DFT results

compound, space group, case, theory, substitution energy [eV]
Y2TeSe, R3m, "P substituting for Se, 1 in 7", HSE06, -0.1